First-principles data

r²SCAN predicts that the (101) surface of tetragonal Li₅MgIn₂ in I4/mmm has a γ_surf of 0.6 J m-2.
r2SCAN+rVV10 predicts that the (101̄4) surface of rhombohedral CsTmS₂ in R3̄m has a γ_surf of 0.5 J m-2.
r²SCAN gives the (120) surface of orthorhombic Ca₃SiO in Pnma a γ_surf of 1.0 J m-2.
r²SCAN gives the (100) surface of LaCoSb2 in P4/nmm a γ_surf of 0.9 J m-2.
r²SCAN gives the (100) surface of A15 V₃Au a γ_surf of 2.4 J m-2.
r²SCAN gives the (100) surface of La2ZnRhO6 in P21/c a γ_surf of 1.4 J m-2.
r²SCAN predicts that the (221) surface of tetragonal Hf₂CuGe₂ in P4/mbm has a γ_surf of 1.5 J m-2.
r2SCAN+U predicts that the (201) surface of orthorhombic BiMnInO₅ in Pbam has a γ_surf of 0.8 J m-2.
r²SCAN gives the (0001) surface of trigonal Rh₂Cu in P3̄m1 a γ_surf of 2.0 J m-2.
r²SCAN predicts that the (331) surface of MgCu2-type ScFe₂ has a γ_surf of 2.1 J m-2.
r²SCAN predicts that the (041) surface of orthorhombic Fe₅Co in Cmmm has a γ_surf of 2.8 J m-2.
r2SCAN+rVV10 gives the (112) surface of tetragonal GdPdSi₃ in I4mm a γ_surf of 1.2 J m-2.